We ran RPBE on fluorine diffusion in bulk face-centered cubic iridium (remark: the same calculation in r2SCAN missed its lab check) and found that its substitutional fluorine energy relative to the most stable fluorine state there is 0.00 eV, its relative energy of the substitutional F–vacancy pair on Ir sites, referenced to the most stable F state there is 0.31 eV and its relative energy of interstitial F, referenced to the most stable F state there is 2.42 eV.

We ran PBEsol on F diffusion in bulk hcp Ru (remark: the same calculation in r2SCAN missed its lab check) and found that its substitutional fluorine energy relative to the most stable fluorine state there is 0.00 eV and its relative energy of interstitial F, referenced to the most stable F state there is 1.48 eV.

When F diffusion along the coincident-site Cu(111)/TaN(0001) heterointerface (N-terminated, WC-type TaN) (4:3 lattice match, 30° rotation, strains of -0.6% and -0.6% in TaN) is calculated with PBEsol (remark: the same calculation in r2SCAN missed its lab check; an idealized interface), the substitutional fluorine energy relative to the most stable fluorine state there is 0.00 eV and the relative energy of the substitutional F–vacancy pair on Cu sites, referenced to the most stable F state there is 0.42 eV.